DFT results

PET-MAD-S 1.6+D3(BJ) (machine-learned potential) run on monoclinic HfZr3Sn4S16 [P2/m] finished: isotropic aggregate VS = 2.524 km/s, elastic Debye temperature θD = 292.2 K
r2SCAN run on monoclinic HfSe2 (hafnium diselenide) [P21/c] finished: shortest nearest-neighbor distance = 2.617 angstrom
PBEsol run on CO2 (carbon dioxide), (0001) slab, about 8 Å thick, with sulfur in place of the outermost oxygen finished: IP = 6.1 eV
PBE run on hexagonal SiGe [P-6m2], (11-20) facet, hydrogen-terminated film, 7.8 Å thick finished: electron affinity χ = 3.3 eV
revPBE run on W3Ge2Si4, (100) slab, t_film ≈ 12 Å, surface ∥ parent {112}_tet finished: electron work function = 4.6 eV
PBE run on Rh, (110) film, about 8 Å thick, with Cu for the outermost Rh finished: electron work function = 4.8 eV
TPSS run on BiSb3S2Te4, 2D sheet (remark: doubtful) finished: mh* (harmonic average over directions) = 0.511 m_0
LDA run on Li [Fm-3m], (110) surface, 7.6 Å film finished: D(E) averaged from about 0.2 eV below to about 0.2 eV above EF = 0.489 states/eV per atom